Mg2CdSb2 [No. 164]
functional: r2SCAN+rVV10
calculated density: 5.06 g/cm^3
energy relative to the most stable decomposition products: 66 meV per atom
atomization energy per atom: 2.39 eV atom⁻¹
DOS at the Fermi level: 0.06 per eV per atom

KSnF5 [No. 20]
functional: DFT (PBE)
calculated density: 3.14 g/cm^3
atomization energy per atom: 4.03 eV atom⁻¹

GaP2H3 [No. 9]
functional: r2SCAN meta-GGA
net magnetic moment μ: 0.00 μB/atom

NaCeO2 [No. 141]
functional: r2SCAN meta-GGA
formation energy: -2.90 eV atom⁻¹

Lu3RhAg2Sn3 [P-62m]
functional: r2SCAN meta-GGA
computed bandgap energy: 0.00 eV

CsCu2F5 [No. 15]
functional: r2SCAN meta-GGA
largest altermagnetic band splitting: 0.24 eV
average altermagnetic spin splitting: 0.049 eV
altermagnetic (AM) stabilisation energy ΔE = min(E_non-AM) − min(EAM): 5.7 meV per magnetic atom

Li3B2O4F [No. 15]
functional: DFT (PBEsol)
mean atomic volume: 8.6 Å³/atom

ThClF3 [No. 63]
functional: HSE06 hybrid DFT
formation energy: -3.75 eV atom⁻¹